{"formula": "Rh3PtSe8", "sg": "C2/m, no. 12", "xc": "r²SCAN+rVV10", "states at the Fermi level [per eV per atom]": 0.45}